| formula | symmetry | system | theory | remark | result |
|---|---|---|---|---|---|
| orthorhombic SiGe3C4 | No. 38 | - | PBEsol | - | volume 12.0 Å³ per atom |
| monoclinic MgCd2ZnTe3S | No. 8 | - | SCAN+rVV10 | - | formation energy -0.65 eV per atom |
| monoclinic Y2SiMoO8 | No. 5 | neutral fluorine interstitial (F_i), 24-atom cell | r2SCAN | - | net spin moment of the cell 1 μB; largest spin moment on one atom 0.283 μB |
| tetragonal Ba2IrAgN | No. 123 | - | r2SCAN+D3(BJ)-ATM+SOC | - | density of states within about 0.4 eV of the Fermi level 0.374 states/eV per atom |
| orthorhombic TaRu | No. 65 | (010)-oriented surface, 10.1 Å film | HSEsol | - | work function 3.92 eV |
| Pt2ZnGa2 | P4/mbm | - | optPBE-vdW | - | computed band gap 0.00 eV |
| rhombohedral BaHfAs2 | No. 166 | - | r2SCAN | - | formation energy -1.28 eV per atom |
| hexagonal HfCrP | No. 189 | (10-10)-oriented surface, 17.0 Å film | PBEsol | - | magnetic moment 0.17 μB per atom |
| hexagonal Sc3Zn4Si2 | No. 189 | (10-10)-oriented surface, 16.7 Å film | r2SCAN+D3(BJ)-ATM | - | computed band gap 0.00 eV |
| CsScGeBr6 | P312 | (11-20) surface, 3.5 Å film | r2SCAN | - | surface energy 0.13 J/m² |
| tetragonal NbPd9Ag2 | No. 123 | - | LDA | - | density of states within about 0.4 eV of the Fermi level 0.859 states/eV per atom |
| tetragonal Y2Sc5InN8 | No. 123 | neutral scandium vacancy (V_Sc) (site 1 of 2), 32-atom cell | LDA | doubtful: the moment doesn't fit the electron count, so bands are partly filled on this k-mesh | net spin moment of the cell 0.573 μB; largest spin moment on one atom 0.070 μB |
| tetragonal Ca2MgPd3Sb4 | No. 115 | neutral calcium interstitial (Ca_i), 30-atom cell, from the pure elements | PBEsol | - | formation energy 0.81 eV |
| tetragonal Si4CGe3 | No. 121 | (100)-oriented surface, 10.5 Å film | r2SCAN | - | electron affinity 4.69 eV |
| monoclinic Y6BiSe5 | No. 12 | (010)-oriented surface, 12.3 Å film | BEEF-vdW | - | work function 3.13 eV |
| PtGaSi | - | thin film exposing the (101) face, about 10 Å thick (on the ordered crystal's own axes), with Al for the outermost Ga | PBEsol | - | computed band gap 0.00 eV |
| AlB2-type ZrB2 | - | gadolinium incorporated on the zirconium sublattice (Gd_Zr), 1 in 8 | PBEsol | - | density of states within about 0.4 eV of the Fermi level 0.111 states/eV per atom; spin polarisation near the Fermi level -1.60 %; net spin moment of the cell 6.992 μB; largest spin moment on one atom 6.836 μB |
| Heusler TiCo2Al | No. 225 | (110)-oriented surface, 8.1 Å film | LDA | - | magnetic moment 0.00 μB per atom |
| trigonal ZrMo2O8 | No. 164 | gold incorporated on the molybdenum sublattice (Au_Mo), 16.7% Au | LDA | - | net spin moment of the cell 1 μB; largest spin moment on one atom 0.267 μB |
| Li2PdI6 | P-31m | sheet, 1 layer | rev-vdW-DF2 | - | cleavage energy 0.19 J/m² |
| 2H β-CuCNS | - | hafnium incorporated on the copper sublattice (Hf_Cu), 1 in 8 | r2SCAN+D3(BJ) | - | substitution energy 1.84 eV |
| hexagonal TiZnGa | No. 194 | (11-20)-oriented surface, 4.2 Å film | r2SCAN | - | computed band gap 0.00 eV |
| tetragonal Ba2CuO2F2 | No. 139 | neutral oxygen vacancy (V_O), 35-atom cell | HSE12 | - | density of states within about 0.4 eV of the Fermi level 0.064 states/eV per atom |
| orthorhombic ZrNbSb | No. 62 | (100)-oriented surface, 11.0 Å film | r2SCAN+SOC | - | density of states within about 0.2 eV of the Fermi level 0.665 states/eV per atom |